Simulation summary

At the r2SCAN + T-matrix and Boltzmann transport level, Bi on Ga's site in beta-Ga2O3 in C2/m (octahedral Ga site, neutral, 1e20 defects/cm³, averaged over directions) (remark: this method missed its lab check) shows a thermal conductivity (lattice part, 200 K) of 17.0 W m-1 K-1, a thermal conductivity (lattice part, 400 K) of 9.47 W m-1 K-1 and a thermal conductivity (lattice part, 600 K) of 6.73 W m-1 K-1.

At the PBEsol (partly with r2SCAN force constants) + T-matrix and Boltzmann transport level, an interstitial Fe atom in zinc-blende ZnSe in F4̄3m (defect conc. 1E20/cm3, q = +1, 3 unpaired e⁻, excl. free-carrier scattering) (remark: the same calculation in r2SCAN missed its lab check on dopants that give free carriers; the defect's scattering is probably a little low; leaves out scattering by the defect's spin or reorientation) shows a thermal conductivity (lattice part, 200 K) of 17.3 W m-1 K-1, a thermal conductivity (lattice part, 400 K) of 9.33 W m-1 K-1 and a thermal conductivity (lattice part, 600 K) of 6.22 W m-1 K-1.

According to HSE06 (partly with r2SCAN force constants) + T-matrix and Boltzmann transport, a H substitutional on N in beta-silicon nitride in P6₃/m (H_N on the 2c site (3-fold axis), q = -2, relaxed to H_i beside V_N, phonon–carrier scattering neglected, 1e20 cm^-3, directional average) (remark: the same calculation in r2SCAN missed its lab check on dopants that give free carriers; the defect's scattering is probably a little low; this method makes the pure crystal's conductivity far too high; rough, as an atom is too loosely held to be harmonic) has a thermal conductivity (lattice part, 200 K) of 135 W m-1 K-1, a thermal conductivity (lattice part, 400 K) of 74.5 W m-1 K-1 and a thermal conductivity (lattice part, 600 K) of 53.1 W m-1 K-1.

At the PBEsol (partly with r2SCAN force constants) + T-matrix and Boltzmann transport level, an interstitial P atom in cubic gallium arsenide (q = -1, defect density 1×10²⁰ cm⁻³, without phonon-carrier scattering) (remark: the same calculation in r2SCAN missed its lab check on dopants that give free carriers; the defect's scattering is probably a little low; from a small supercell, whose images affect the defect strongly) shows a thermal conductivity (lattice part, 200 K) of 21.4 W m-1 K-1, a thermal conductivity (lattice part, 400 K) of 13.0 W m-1 K-1 and a thermal conductivity (lattice part, 600 K) of 9.39 W m-1 K-1.

According to r2SCAN + T-matrix and Boltzmann transport, an interstitial Na atom in cubic magnesium oxide (MgO) in Fm3̄m (q = +1, defect density 1×10²⁰ cm⁻³, without phonon-carrier scattering) (remark: this method missed its lab check on dopants that give free carriers; the defect's scattering is probably a little low; may not be converged in the phonon mesh) has a thermal conductivity (lattice part, 200 K) of 47.6 W m-1 K-1, a thermal conductivity (lattice part, 400 K) of 27.3 W m-1 K-1 and a thermal conductivity (lattice part, 600 K) of 18.8 W m-1 K-1.

At the HSE06 (partly with r2SCAN force constants) + T-matrix and Boltzmann transport level, Ca on C's site in 4H-SiC in P63mc (4H polytype, hexagonal (h) C site, charge +3, 1 unpaired electron, Ca relaxed off the site, no free-carrier scattering, 1e20 defects/cm³, averaged over directions) (remark: the same calculation in r2SCAN missed its lab check on dopants that give free carriers; the defect's scattering is probably a little low; leaves out scattering by the defect's spin or reorientation; may not be converged in the phonon mesh; rough, as its electronic state depends on the k-points) shows a thermal conductivity (lattice part, 200 K) of 177 W m-1 K-1, a thermal conductivity (lattice part, 400 K) of 100 W m-1 K-1 and a thermal conductivity (lattice part, 600 K) of 75.9 W m-1 K-1.